DFT results

Q: What does DFT-PBEsol give for CuAu-ordered Ga2AsSb in P-4m2 (on the lattice of Al2AsSb) (remark: doubtful)?
A: The K0 is 57 GPa.

Q: What does PBE+U give for Bi2Fe2Ni2O9 in P21/c, no. 14?
A: The cell length a is 6.056 angstrom, the b lattice parameter is 8.549 angstrom, the cell length c is 8.004 angstrom and the lattice parameter β (conventional cell) is 90.60 °.